Simulation summary

formula & space group & case & method & remark & result \\
\hline
Nb2VSi2 & P4/mbm & neutral Si vacancy, 30-atom cell & AM05 & - & near-Fermi-level density of states (DOS, window half-width ≈ 0.4 eV) 0.676 states/eV per atom \\
GeSiZr$_3$ & C2/m & Si-site In, 1 in 6 & HSE06 & - & near-Fermi-level density of states (DOS, window half-width ≈ 0.4 eV) 0.602 states/eV per atom \\
Nb$_5$Ru$_3$ & Cmmm & - & MS-PBEl & - & near-Fermi-level density of states (DOS, window half-width ≈ 0.4 eV) 0.773 states/eV per atom \\
Au$_2$Nb & P6/mmm & Nb-site Sc, 1 in 9 & r2SCAN+rVV10 & - & near-Fermi-level density of states (DOS, window half-width ≈ 0.4 eV) 0.314 states/eV per atom \\
Nb$_3$Rh & P4/mmm & - & r2SCAN & - & near-Fermi-level density of states (DOS, window half-width ≈ 0.4 eV) 0.851 states/eV per atom \\
Mg$_3$Pd$_4$Zr & P4/mmm & neutral Mg vacancy (14-fold site), 32-atom cell & PBEsol & - & near-Fermi-level density of states (DOS, window half-width ≈ 0.4 eV) 0.498 states/eV per atom \\
Zr2TiNbN4 & P4mm & - & HISS & - & near-Fermi-level density of states (DOS, window half-width ≈ 0.4 eV) 0.285 states/eV per atom \\
Ce2NiGa10 & I4/mmm & - & r2SCAN & doubtful: the cells may be in different spin or electronic states, so their differences needn't come from the stated change & near-Fermi-level density of states (DOS, window half-width ≈ 0.4 eV) 0.663 states/eV per atom; spin polarisation of the electronic states near the Fermi level 59.75 %; highest spin magnetic moment among all atomic sites 1.012 μ_B \\
ZrCu4Al & F-43m & Cd substituting for Al, 12.5% Cd & HSE06 & - & near-Fermi-level density of states (DOS, window half-width ≈ 0.4 eV) 0.427 states/eV per atom \\
Cu$_3$La$_2$NiSi$_4$ & P$\bar{4}$m2 & Cu-site Zn (site 1 of 3), 1 in 9 & HSE06 & - & near-Fermi-level density of states (DOS, window half-width ≈ 0.4 eV) 0.268 states/eV per atom \\
AuSbSn & R3 & Au-site Zn (site 1 of 3), 1 in 12 & HSE06 & - & near-Fermi-level density of states (DOS, window half-width ≈ 0.4 eV) 0.367 states/eV per atom \\
InLa$_2$Rh$_4$Sn$_3$ & P$\bar{4}$m2 & neutral In-on-Sn antisite (5-fold site), 30-atom cell & r2SCAN+SOC & - & near-Fermi-level density of states (DOS, window half-width ≈ 0.4 eV) 0.655 states/eV per atom \\
CoFeGaSi & F$\bar{4}$3m & neutral Ga-on-Fe antisite, 32-atom cell & r2SCAN & doubtful & near-Fermi-level density of states (DOS, window half-width ≈ 0.4 eV) 0.404 states/eV per atom; spin polarisation of the electronic states near the Fermi level 40.77 %; net μ$_{spin}$ per cell 5.513 μ_B; highest spin magnetic moment among all atomic sites 1.386 μ_B \\
Ca2Ni3AgSb4 & P-4m2 & neutral Ca vacancy, 30-atom cell & HSE06 & - & near-Fermi-level density of states (DOS, window half-width ≈ 0.4 eV) 0.412 states/eV per atom \\
Ca2PtSi & R3m & - & BEEF-vdW & - & near-Fermi-level density of states (DOS, window half-width ≈ 0.4 eV) 0.685 states/eV per atom \\
CuPd$_3$Se$_6$ & R3 & Se-site Cl (site 1 of 2), 1 in 24 & PBEsol & - & near-Fermi-level density of states (DOS, window half-width ≈ 0.4 eV) 0.448 states/eV per atom \\